According to r2SCAN, tetragonal MgZr2Rh5B2 (P4/mbm) has an interband ε_2 at 3 eV of 16 and an interband ε_2 at 5 eV of 12.
According to r2SCAN, tetragonal ScTi2Ga4 (I4/mmm) has a DOS(E_F) of 0.49 per eV per atom.
At the r2SCAN level, YPd4CuGa2 (R-3m) shows an average Y Bader charge of 1.79 e, an average Pd Bader charge of -0.72 e, an average Cu Bader charge of 0.24 e and an average Ga Bader charge of 0.42 e.
According to r²SCAN+rVV10, monoclinic C5H4O4N2 (P21) has a Bader volume averaged over C sites of 9.3 Å^3, a Bader volume averaged over H sites of 4.8 Å^3, a Bader volume averaged over O sites of 15.3 Å^3 and a Bader volume averaged over N sites of 10.0 Å^3.
According to r²SCAN+rVV10, orthorhombic C12H8INO2 (Fdd2) has an energy above hull (E_hull) of 388 meV/atom, a cohesive energy of 5.13 eV atom⁻¹, a calculated density of 2.08 g/cc and a formation energy with SOC of -0.003 eV atom⁻¹.
According to r²SCAN+rVV10, trigonal LaIrCl (P-3m1) has a formation energy of -1.67 eV atom⁻¹.
According to r²SCAN+rVV10, monoclinic CaYbI4 (C2/m) has a computed lowest direct bandgap of 0.90 eV and a bandgap calculated with spin–orbit coupling (SOC) of 0.41 eV.
At the r²SCAN+rVV10 shifted to the HSE06 gap level, trigonal CsAgGa2Cl8 (P-3) shows a RI at 589 nm (polarization ⊥ c) of 1.77 and an index of refraction along c at a wavelength of 589 nm of 1.76.
At the r2SCAN level, orthorhombic Ca3Pd2P3 (Cmcm) shows a Bader volume averaged over Ca sites of 13.5 Å^3, a Bader volume averaged over Pd sites of 22.8 Å^3 and a Bader volume averaged over P sites of 25.0 Å^3.
At the r2SCAN level, orthorhombic AgGa (Pnma) shows a DOS(E_F) of 0.23 per eV per atom.
According to r2SCAN, tetragonal Rh3Ge (I4/mcm) has a σ_abs/V for a small spherical nanoparticle in water at λ = 400–700 nm of 11 μm²/μm³ and a σ_abs/V for a small spherical nanoparticle in water at λ = 700–1350 nm of 3.2 μm²/μm³.
According to r2SCAN, orthorhombic Ni2ZrSi (Cmcm) has a main component V_zz of the EFG tensor at Ni of -1.85 ×10²¹ V/m², an asymmetry parameter η of the Ni EFG tensor of 0.40, an abs(C_Q) for Ni of 7.26 MHz, a highest zero-field quadrupole resonance frequency of the Ni nuclei of 3.72 MHz, a main component V_zz of the EFG tensor at Zr of 4.51 ×10²¹ V/m² and an asymmetry parameter η of the Zr EFG tensor of 0.15.